A neutral W vacancy (next to 2 Mo and 6 W) in W7Mo in Im-3m (32-atom cell, Mo-rich) was studied in BEEF-vdW (remark: doubtful: it includes the strain energy of another functional's geometry), where its defect formation enthalpy ΔHf equals 3.33 eV.
Within HSE06, a neutral aluminum vacancy defect (14-fold site) in Ru₂PtAl₃ in Cmmm, no. 65 (24-atom supercell, referenced to the pure elements) (remark: doubtful: it includes the strain energy of another functional's geometry) is found to have a defect formation enthalpy ΔHf of 5.42 eV.
Within PBEsol, a neutral rhodium antisite on the silicon site in YRh₂NiSi₂ in Imma, no. 74 (36-atom supercell, referenced to the pure elements) is found to have a defect formation enthalpy ΔHf of 1.91 eV.
Within vdW-DF2, a neutral silicon vacancy defect (3-fold site) in Y₂Au₂Si₃ in P2₁/m, no. 11 (28-atom supercell, referenced to the pure elements) (remark: doubtful: it includes the strain energy of another functional's geometry) is found to have a defect formation enthalpy ΔHf of -0.29 eV.
A neutral tin vacancy defect (next to 1 Ge and 3 Si) in ordered Sn₀.₁₂₅Ge₀.₃₁₂₅Si₀.₅₆₂₅ in P1, no. 1 (32-atom supercell, referenced to the pure elements) was studied in PBEsol, where its defect formation enthalpy ΔHf equals 1.52 eV.
A neutral molybdenum vacancy defect (site 4 of 4) in TaMo₄CN₄ in P3m1, no. 156 (40-atom supercell, referenced to the pure elements) was studied in PET-OMat-S (machine-learned potential), where its defect formation enthalpy ΔHf equals 2.90 eV.
Neutral interstitial hydrogen in RbMgBiCl₆ in P312, no. 149 (27-atom supercell, referenced to the pure elements) was studied in LDA (remark: doubtful: it includes the strain energy of another functional's geometry), where its defect formation enthalpy ΔHf equals 1.39 eV.
Within LDA, a neutral strontium antisite on the calcium site (next to 4 Ba, 6 Ca and 2 Sr) in Ba₃Sr₃Ca₈ in P1̄, no. 2 (28-atom supercell, referenced to the pure elements) (remark: doubtful: it includes the strain energy of another functional's geometry) is found to have a defect formation enthalpy ΔHf of -0.18 eV.
Within MS2, a neutral gold antisite on the calcium site in CaAuAl in P31m, no. 157 (27-atom supercell, referenced to the pure elements) (remark: doubtful: it includes the strain energy of another functional's geometry) is found to have a defect formation enthalpy ΔHf of 1.32 eV.
A neutral bromine vacancy defect (next to 1 In and 5 K) in K₃InBr₄ in I4/mmm, no. 139 (32-atom supercell, referenced to the pure elements) was studied in MACE-MPA-0 (machine-learned potential), where its defect formation enthalpy ΔHf equals 3.04 eV.
A neutral Ir-on-Si antisite in IrPdSi in F-43m (48-atom cell, from the pure elements) was studied in MACE-MPA-0 (machine-learned potential), where its defect formation enthalpy ΔHf equals 4.00 eV.
Within HSE06, a neutral Ga vacancy (next to 10 Al and 2 Ga) in Ga5Al7 in C2/m (36-atom cell, Al-rich) (remark: doubtful: it includes the strain energy of another functional's geometry) is found to have a defect formation enthalpy ΔHf of 0.35 eV.
Within HSE06, a neutral magnesium antisite on the gold site (3-fold site) in MgAuP in P3m1, no. 156 (24-atom supercell, referenced to the pure elements) (remark: doubtful: it includes the strain energy of another functional's geometry) is found to have a defect formation enthalpy ΔHf of -0.54 eV.
Within HSE06, a neutral tungsten vacancy defect in Ta₃W₂Mo₄ in P3̄m1, no. 164 (36-atom supercell, referenced to the pure elements) (remark: doubtful: it includes the strain energy of another functional's geometry) is found to have a defect formation enthalpy ΔHf of 5.70 eV.
Within HSE06, a neutral sulfur vacancy defect (site 2 of 3) in ordered PbS₀.₅Se₀.₅ in Cm, no. 8 (36-atom supercell, referenced to the pure elements) (remark: doubtful: it includes the strain energy of another functional's geometry) is found to have a defect formation enthalpy ΔHf of 2.25 eV.
A neutral platinum vacancy defect in TiWCoPt in Pmmm, no. 47 (32-atom supercell, referenced to the pure elements) was studied in r²SCAN, where its defect formation enthalpy ΔHf equals 4.00 eV.
Within SevenNet-l3i5 (machine-learned potential), a neutral F vacancy (4-fold site) in KLi2F3 in I4/mmm (54-atom cell, from the pure elements) is found to have a defect formation enthalpy ΔHf of 4.61 eV.
Within HSE06, a neutral tellurium vacancy defect (site 1 of 2) in Sc₅Te₂ in Cmcm, no. 63 (28-site supercell, μ_Sc at the Sc-rich limit) (remark: doubtful: it includes the strain energy of another functional's geometry) is found to have a defect formation enthalpy ΔHf of 1.18 eV.
Within SOGGA11, a neutral O vacancy in Mg3ZnO4 in P-43m (32-atom cell, from the pure elements) is found to have a defect formation enthalpy ΔHf of 4.29 eV.
Within HSE06, a neutral scandium vacancy defect (next to 3 Ag, 5 Ir and 6 Sc) in Sc₄Ir₃Ag in R3̄m, no. 166 (32-atom supercell, referenced to the pure elements) (remark: doubtful: it includes the strain energy of another functional's geometry) is found to have a defect formation enthalpy ΔHf of 3.56 eV.
A neutral tantalum vacancy defect in Cs₂TaBr₆ in Fm3̄m, no. 225 (36-atom supercell, referenced to the pure elements) was studied in r²SCAN+SOC, where its defect formation enthalpy ΔHf equals 3.76 eV.
A neutral sulfur antisite on the tin site (site 1 of 4) in ordered SnS₁.₇₅Te₀.₂₅ in Pm, no. 6 (24-atom supercell, referenced to the pure elements) was studied in optB86b-vdW (remark: doubtful: it includes the strain energy of another functional's geometry), where its defect formation enthalpy ΔHf equals 2.36 eV.
A neutral gallium vacancy defect in Zr₄Ru₅Ga in P4/mmm, no. 123 (40-atom supercell, referenced to the pure elements) was studied in r²SCAN, where its defect formation enthalpy ΔHf equals 3.22 eV.
A neutral cadmium vacancy defect (site 2 of 4) in MgCd₂S₃ in Cm, no. 8 (36-atom supercell, referenced to the pure elements) was studied in SOGGA (remark: doubtful), where its defect formation enthalpy ΔHf equals 4.24 eV.